Computed values

Within PBEsol+D3, the (100) surface of Ga2AlAs3 (C2) (6.0 Å film) is found to have a CBM depth below vacuum of 4.77 eV. ordered Hf₀.₈Ti₀.₂Zn (#123) was studied in PET-OMAD-S (machine-learned potential), where its bulk modulus K equals 119 GPa. Within DFT-LDA, the (100) facet of BaCaZn (#129) (thickness t = 9.6 Å) (remark: doubtful) is found to have a density of states N(E) averaged over approximately EF ± 0.2 eV of 0.997 states/eV per atom. Within DFT (PBEsol), the (311) facet of Ni₃Si (#221) (thickness t = 6.3 Å) is found to have a work function of 4.84 eV. Neutral V_Bi (site 3 of 4) in SrLa₂Bi₉ (#123) (24 atoms per supercell, pure elements as reference) was studied in r2SCAN+SOC (remark: doubtful: it includes the strain energy of another functional's geometry), where its defect formation enthalpy ΔHf equals 0.34 eV. Within WC, Y₆TaNbO₁₄ (#5) (remark: doubtful: it includes the strain energy of another functional's geometry) is found to have an alloy formation enthalpy from the C2221 parent compounds Y₃TaO₇ and Y₃NbO₇ of -0.008 meV atom⁻¹. Pt_Pd (site 1 of 4) in LaHf₂Pd₉ (#123) (1 in every 18 substituted) was studied in DFT (PBEsol), where its substitution energy E_sub equals -0.13 eV. Within vdW-DF3-opt1, ZrTa₅Mo₆ (#12) is found to have a density of states N(E) averaged over approximately EF ± 0.4 eV of 0.916 states/eV per atom.